First-principles data

Task: estimate the r²SCAN result for L12 Fe3Ga.
Answer: formation energy -0.13 eV/atom

Q: What does r²SCAN give for lithium scandium oxide [P63/mmc, #194]?
A: The formation energy is -3.00 eV/atom.

Q: What does r2SCAN+rVV10 give for SrPd2Ge2 [I4/mmm, #139]?
A: The formation energy is -0.74 eV/atom.

Q: What does r²SCAN give for LaPdP [P63/mmc]?
A: The formation energy is -1.44 eV/atom.